First-principles data

Ta2IrPtCu2Al2 (space group P-4m2) was studied in PBEsol, where its DOS within ~0.2 eV of E_F equals 0.392 states/eV per atom. Within PET-MAD-S 1.6 (machine-learned potential), CuHg2AlS4 (space group I-4) is found to have an E_f of -0.6 eV atom⁻¹. PdPt5Fe2 (space group I4/mmm) was studied in r²SCAN (remark: not the ground state), where its net spin moment equals 1.2 μ_B/atom. Within r2SCAN+D3(BJ), HfZrSe2Te2 (space group Cm) (+3% biaxial strain parallel to (100), zero out-of-plane strain) is found to have a mean nearest-neighbour distance of 2.765 Å, a minimum first-shell distance around Zr of 2.709 Å and a longest Zr–neighbour distance in the first coordination sphere of 2.934 Å. CsScTe2 (space group P6_3/mmc) was studied in LDA, where its bulk modulus equals 36 GPa. Within PBEsol, Au2Si (space group Cmc2_1) is found to have a volume per atom of 18 Å3/atom. Within GW (G0W0@HSE06), KCaClBr2 (space group Cmcm) is found to have a calculated energy band gap of 7.5 eV. Within HSE06, Zn4Se3Te (space group Cm) is found to have an E_f of -0.8 eV atom⁻¹. Y6CoO12 (space group R-3) (at the lattice parameters of Sc6CoO12) was studied in optB88-vdW, where its DOS within ~0.4 eV of E_F equals 0.484 states/eV per atom, its spin polarization P close to the Fermi level equals -52.74 % and its largest on-site spin moment equals 1.311 μ_B. scandium tantalate (space group I-4m2) (under uniaxial strain of -1.5% in the [001] direction) was studied in HSE06, where its calculated minimum direct energy gap equals 3.972 eV. Within LDA, SbBPAs (space group Pmm2) is found to have a calculated energy band gap of 0.0 eV. Within r²SCAN, Ba2ZrSnO6 (space group Fm-3m) (remark: without LO-TO splitting) is found to have a highest optical phonon frequency at Γ of 776 cm-1. La2Ga2O2Se3S (space group Pmc21) was studied in HSE06, where its unit-cell parameter a equals 5.625 Å, its b lattice parameter equals 5.995 Å, its lattice constant c equals 11.80 Å, its ρ_calc equals 5.992 g/cm3 and its mean nearest-neighbour distance equals 2.198 Å. Within r2SCAN+D3(BJ)-ATM+SOC, ordered InP0.8Sb0.2 (space group Imm2) ((100) biaxial strain, ε = -1.2%) is found to have an E_strained − E_unstrained of 3.103 meV atom⁻¹ and an average in-plane normal stress (+ tensile, − compressive) of -1.537 GPa. ZnCd4SSe4 (space group Imm2) was studied in HISS, where its volume per atom equals 27 Å3/atom. GaAl2P3 (space group P3m1) (+2% uniaxial strain along [0001]) was studied in PBEsol, where its frequency of the lowest Γ-point optical mode (negative values denote imaginary frequencies) equals 81.43 cm-1, its average κ_L at 300 K equals 42.41 W m⁻¹ K⁻¹, its lattice thermal conductivity κ_⊥ (normal to c) at 300 K equals 48.30 W m⁻¹ K⁻¹, its c-axis κ_lat at 300 K equals 30.64 W m⁻¹ K⁻¹ and its direction-averaged lattice contribution to the thermal conductivity at 300 K with every element isotopically pure equals 43.39 W m⁻¹ K⁻¹.